DFT results

According to r2SCAN with a full core hole, the mean spectrum of 8 random O atoms in amorphous gallium zinc oxide with an atomic Ga:Zn ratio of 1:2 (defect-free, quenched sample 4, 1 eV broadening, energy scale calibrated to ZnO's measured peak) (remark: not checked against measurements; a learned potential made the glass) has a σ_peak of the O K-edge absorption (single peak) of 1.05 Mb.
At the r2SCAN with half a core hole level, an O atom (of a hydroxyl; neighbours Zn at 2.09 Å (which has 4 O), In at 2.28 Å (6 O), In at 2.52 Å (6 O); H at 0.977 Å; 0.98 Å from the defect) at interstitial H (charge +1; as a hydroxyl; nearest metals Zn at 2.4 Å, Zn at 2.6 Å, In at 2.7 Å, Ga at 3.0 Å and In at 3.0 Å) in amorphous InGaZnO4 cooled from the melt at 270 K/ps (1 eV broadening, energy scale calibrated to ZnO's measured peak) (remark: not checked against measurements; a learned potential made the glass; includes a lasting rearrangement of the glass) shows an O K-edge absorption cross section at the 1st of 2 peaks of 1.42 Mb and a peak absorption cross section at the oxygen K edge (2nd peak out of 2) of 0.51 Mb.
According to LAK with a full core hole on r2SCAN geometries, an O atom (neighbours Ga at 1.93 Å (which has 4 O), In at 2.08 Å (5 O), In at 2.23 Å (6 O); 1.95 Å from the defect) at an O vacancy (charge +2; the missing O was bonded to 3 In and 1 Zn; nearest metals In at 2.1 Å, In at 2.4 Å, In at 2.7 Å, Zn at 2.8 Å and Zn at 3.4 Å) in amorphous In-Ga-Zn-O (In:Ga:Zn = 2:1:3) (1 eV broadening, energy scale calibrated to ZnO's measured peak) (remark: not checked against measurements; a learned potential made the glass; includes a lasting rearrangement of the glass) has an O K-edge absorption cross section at the 1st of 4 peaks of 1.09 Mb, a peak absorption cross section at the oxygen K edge (2nd peak out of 4) of 0.76 Mb, an O K-edge absorption cross section at the 3rd of 4 peaks of 0.46 Mb and a σ_abs at the 4th of 4 O K-edge maxima of 0.54 Mb.
According to r2SCAN with half a core hole, an O atom (neighbours Ga at 1.85 Å (which has 4 O), Ga at 1.87 Å (4 O), Ga at 2.03 Å (4 O); 2.97 Å from the defect) at an O vacancy (charge +2; the missing O was bonded to 3 Ga and 1 Zn; nearest metals Ga at 1.9 Å, Zn at 2.4 Å, Ga at 2.4 Å, Ga at 2.5 Å and Ga at 3.2 Å) in amorphous Ga-Zn oxide (Ga:Zn = 5:1) (1 eV broadening, energy scale calibrated to ZnO's measured peak) (remark: not checked against measurements; a learned potential made the glass) has an O K-edge absorption cross section at the 1st of 5 peaks of 0.94 Mb, a peak absorption cross section at the oxygen K edge (2nd peak out of 5) of 0.83 Mb, an O K-edge absorption cross section at the 3rd of 5 peaks of 0.90 Mb, a σ_abs at the 4th of 5 O K-edge maxima of 0.74 Mb and a σ_abs at the 5th of 5 O K-edge maxima of 0.77 Mb.